Within DFT-PBEsol, ordered Ba0.5Ca1.5La (P4/mmm) is found to have a mean atomic volume of 41.3 Å³ per atom.